Simulation summary

[PET-OMAD-S (machine-learned potential)] Sc4AsTeSe3 (Cm): shear modulus (VRH average) = 40.35 GPa, VRH Young's modulus = 99.02 GPa, max. Γ phonon freq. (computed cell) = 269.3 cm⁻¹, mixing energy relative to Sc4AsSe4 and Sc4AsTe4 in the I4/m structure = 19.33 meV per atom, Hill-averaged Poisson ratio = 0.227, polycrystalline longitudinal elastic wave velocity vl = 4.755 km/s
[MACE-MPA-0 (machine-learned potential)] Cd4MnS4Se (I-4): shear modulus (VRH average) = 14.12 GPa, VRH Young's modulus = 38.68 GPa, elastic tensor component C11 = 65.66 GPa, elastic tensor component C12 = 39.68 GPa, elastic tensor component C13 = 44.50 GPa, elastic tensor component C33 = 57.29 GPa
[PET-OMAD-S (machine-learned potential)] LaAg3Zn2 (P6_3/mmc): shear modulus (VRH average) = 16.48 GPa, VRH Young's modulus = 46.08 GPa, elastic tensor component C11 = 107.3 GPa, elastic tensor component C12 = 87.78 GPa, elastic tensor component C13 = 54.85 GPa, elastic tensor component C33 = 85.97 GPa
[DFT (PBEsol)] Cs5H4Br (C2/m): shear modulus (VRH average) = 6.39 GPa, VRH Young's modulus = 15.65 GPa, Hill-averaged Poisson ratio = 0.225, polycrystalline longitudinal elastic wave velocity vl = 2.227 km/s, polycrystalline shear wave velocity = 1.327 km/s
[DFT (PBEsol)] Ba2NiF6 (P-3m1): shear modulus (VRH average) = 34.55 GPa, VRH Young's modulus = 90.56 GPa, elastic tensor component C11 = 127.5 GPa, elastic tensor component C12 = 54.11 GPa, elastic tensor component C13 = 58.43 GPa, elastic tensor component C33 = 119.8 GPa
[PET-MAD-S 1.6 (machine-learned potential)] AlN (P42/mnm): shear modulus (VRH average) = 103.6 GPa, VRH Young's modulus = 261.8 GPa, elastic tensor component C11 = 266.2 GPa, elastic tensor component C12 = 137.7 GPa, elastic tensor component C13 = 117.4 GPa, elastic tensor component C33 = 400.4 GPa; vs measured: AlN (P63mc): shear modulus = 130 GPa, Young's modulus = 300 GPa (technical ceramic, density 3.0 g/cm3)
[MACE-MPA-0 (machine-learned potential)] Mg3Zn3S4Se2 (P3m1): shear modulus (VRH average) = 21.50 GPa, VRH Young's modulus = 57.21 GPa, elastic tensor component C11 = 88.27 GPa, elastic tensor component C12 = 43.35 GPa, elastic tensor component C13 = 36.35 GPa, elastic tensor component C33 = 97.12 GPa
[r2SCAN meta-GGA] orthorhombic InS: shear modulus (VRH average) = 19.99 GPa, VRH Young's modulus = 48.73 GPa, Hill-averaged Poisson ratio = 0.219, polycrystalline longitudinal elastic wave velocity vl = 3.364 km/s, polycrystalline shear wave velocity = 2.018 km/s, θD^el = 227.8 K
[MACE-MPA-0 (machine-learned potential)] Ti8Pb3SiN4 (R-3m): shear modulus (VRH average) = 66.48 GPa, VRH Young's modulus = 171.6 GPa, elastic tensor component C11 = 249.8 GPa, elastic tensor component C12 = 86.67 GPa, elastic tensor component C13 = 81.13 GPa, elastic tensor component C33 = 234.6 GPa
[PET-OMAD-S (machine-learned potential)] TaVWSi6 (Fmm2): shear modulus (VRH average) = 136.8 GPa, VRH Young's modulus = 330.1 GPa, Hill-averaged Poisson ratio = 0.206, polycrystalline longitudinal elastic wave velocity vl = 6.798 km/s, polycrystalline shear wave velocity = 4.136 km/s, θD^el = 571.6 K
[PET-OMat-S (machine-learned potential)] Cr3WMo2C6 (P3m1): shear modulus (VRH average) = 248.7 GPa, VRH Young's modulus = 602.8 GPa, elastic tensor component C11 = 624.1 GPa, elastic tensor component C12 = 164.2 GPa, elastic tensor component C13 = 193.0 GPa, elastic tensor component C33 = 818.0 GPa
[DFT (PBEsol)] HgZn2S2Se (R3m): shear modulus (VRH average) = 23.59 GPa, VRH Young's modulus = 63.11 GPa, elastic tensor component C11 = 91.86 GPa, elastic tensor component C12 = 47.31 GPa, elastic tensor component C13 = 45.05 GPa, elastic tensor component C33 = 130.1 GPa
[PET-OMAD-S (machine-learned potential)] Na2CdSiSe2S2 (C2): shear modulus (VRH average) = 14.69 GPa, VRH Young's modulus = 37.71 GPa, max. Γ phonon freq. (computed cell) = 489.1 cm⁻¹, mixing energy relative to Na2CdSiSe4 and Na2CdSiS4 in the I-42m structure = 3.459 meV per atom, Hill-averaged Poisson ratio = 0.284, polycrystalline longitudinal elastic wave velocity vl = 3.534 km/s
[DFT (PBEsol)] HgZn2Se2Te (P3m1): shear modulus (VRH average) = 20.79 GPa, VRH Young's modulus = 55.29 GPa, elastic tensor component C11 = 84.52 GPa, elastic tensor component C12 = 38.92 GPa, elastic tensor component C13 = 35.46 GPa, elastic tensor component C33 = 98.51 GPa
[PET-OMAD-S (machine-learned potential)] YScIr (Pnma) (remark: doubtful: it relaxed to a cell whose proportions differ from the given one's by over 8%): shear modulus (VRH average) = 20.19 GPa, VRH Young's modulus = 56.66 GPa, Hill-averaged Poisson ratio = 0.403, polycrystalline longitudinal elastic wave velocity vl = 3.815 km/s, polycrystalline shear wave velocity = 1.537 km/s, θD^el = 187.5 K
[DFT (PBEsol)] AlPTe2Se2 (P1): shear modulus (VRH average) = 12.18 GPa, VRH Young's modulus = 30.62 GPa, Hill-averaged Poisson ratio = 0.257, polycrystalline longitudinal elastic wave velocity vl = 2.844 km/s, polycrystalline shear wave velocity = 1.626 km/s, θD^el = 176.5 K